crystal; system; functional; remark; result
F-covered Mo(110) (0.9 F atoms per nm² on the terrace); etch step *MoF2 + *F → MoF3(g) (the Mo is an adatom, and takes F from the terrace), 1.12 nm^2 surface supercell; transition-state theory on rev-vdW-DF2//r2SCAN+rVV10; "not checked against measurements; the products lie above the transition state"; "log10 of the rate constant of crossing the barrier in s⁻¹ (25 °C) -0.7; log10 of the rate constant of crossing the barrier in s⁻¹ (250 °C) 5.1; log10 of the rate constant of crossing the barrier in s⁻¹ (600 °C) 8.2"
bare monoclinic HfO2(-111); reaction AlMe3 → AlMe2* + Me* (dissociative adsorption), 1.31 nm² cell; transition-state theory on RPBE//r2SCAN+rVV10; r2SCAN+rVV10 missed its lab check on barriers; "log10 of the rate constant of crossing the barrier in s⁻¹ (from the adsorbed state, 100 °C) 2.7; log10 of the rate constant of crossing the barrier in s⁻¹ (from the adsorbed state, 200 °C) 4.9; log10 of the rate constant of crossing the barrier in s⁻¹ (from the adsorbed state, 300 °C) 6.3; log10 of the rate constant of crossing the barrier in s⁻¹ (from the adsorbed state, 400 °C) 7.3"
H-covered Si(001)-2×1; "reaction Si3H8(g) + H* → Si2H5* + SiH4(g) (exchange with a surface group; the molecule's Si atom gives one of its own H atoms to the leaving group, and takes the surface's) at a surface Si atom, periodic surface cell, 2.36 nm²"; transition-state theory on rev-vdW-DF2//r2SCAN+rVV10; not checked against measurements; "log10 of the rate constant of crossing the barrier in s⁻¹ (from the adsorbed state, 800 °C) 5.6; log10 of the rate constant of crossing the barrier in s⁻¹ (from the adsorbed state, 1000 °C) 6.7"
β-Si3N4(0001) bearing 6.0 NH2 groups and 6.0 NH groups per nm²; reaction N-H* + AlMe2(OiPr) → N-AlMe(OiPr)* + CH4 (first ligand exchange), periodic surface cell, 1.50 nm²; transition-state theory on r2SCAN+rVV10; this method missed its lab check on barriers; "log10 of the rate constant of crossing the barrier in s⁻¹ (from the adsorbed state, 100 °C) -4.3; log10 of the rate constant of crossing the barrier in s⁻¹ (from the adsorbed state, 200 °C) -0.7; log10 of the rate constant of crossing the barrier in s⁻¹ (from the adsorbed state, 300 °C) 1.7; log10 of the rate constant of crossing the barrier in s⁻¹ (from the adsorbed state, 400 °C) 3.4"
(000-1)-oriented 4H-SiC with an otherwise H-saturated surface; "reaction SiH2Cl* + H* → SiH2* + HCl(g) (elimination from an adsorbed fragment; the group's Cl leaves with the other site's H, and its Si atom bonds to that site) at two neighbouring top atoms (C-SiH2Cl and C-H), slab area 0.98 nm² per cell"; transition-state theory on HSE06-D3(BJ)//r2SCAN+rVV10 with a CCSD(T) cluster correction; not checked against measurements; "log10 of the rate constant of crossing the barrier in s⁻¹ (1100 °C) 1.9; log10 of the rate constant of crossing the barrier in s⁻¹ (1350 °C) 3.6; log10 of the rate constant of crossing the barrier in s⁻¹ (1600 °C) 4.9"
non-crystalline InGaZnO4 with an adsorbate-free surface; reaction NH3 → NH2* + H* (dissociative adsorption), slab area 1.16 nm² per cell; transition-state theory on r2SCAN+rVV10; "this method missed its lab check on barriers; one patch of a glass that a learned potential made"; "log10 of the rate constant of crossing the barrier in s⁻¹ (from the adsorbed state, 100 °C) 2.0; log10 of the rate constant of crossing the barrier in s⁻¹ (from the adsorbed state, 200 °C) 4.3; log10 of the rate constant of crossing the barrier in s⁻¹ (from the adsorbed state, 300 °C) 5.7; log10 of the rate constant of crossing the barrier in s⁻¹ (from the adsorbed state, 400 °C) 6.8"
amorphous SiO2 surface with an OH density of 4.1 nm⁻²; etch step (*O)2SiF2 + HF(g) + H2O(g) → (*O)SiF3 + *OH + H2O(g) (HF breaking the Si-O back bond, with H2O as the proton's relay), initial Si site coordination: 2 F at 1.58/1.58 Å + 2 O at 1.59/1.61 Å, A_cell = 1.45 nm²; transition-state theory on rev-vdW-DF2//r2SCAN+rVV10; "r2SCAN+rVV10 missed its lab check on barriers; one patch of a glass that a learned potential made; one site of one small amorphous model; the products lie above the transition state; the reference surface relaxed to a lower form; the surface is metastable, as it has a lower form"; "log10 of the rate constant of crossing the barrier in s⁻¹ (from the adsorbed state, 25 °C) -0.8; log10 of the rate constant of crossing the barrier in s⁻¹ (from the adsorbed state, 250 °C) 4.3; log10 of the rate constant of crossing the barrier in s⁻¹ (from the adsorbed state, 600 °C) 7.0"
H-covered Si(001)-2×1, with its top two layers of Ge; reaction H* + H* → H2(g) (recombinative desorption) at the two atoms of one dimer (Ge-H and Ge-H), 2.36 nm² cell; transition-state theory on HSE06-D3(BJ)//r2SCAN+rVV10; "r2SCAN+rVV10 missed its lab check on barriers; a higher saddle may lie on the way; a lower path may exist; other bonds change too; the surface rearranged as it relaxed"; "log10 of the rate constant of crossing the barrier in s⁻¹ (400 °C) -2.8; log10 of the rate constant of crossing the barrier in s⁻¹ (600 °C) 1.0; log10 of the rate constant of crossing the barrier in s⁻¹ (800 °C) 3.4; log10 of the rate constant of crossing the barrier in s⁻¹ (1000 °C) 5.0"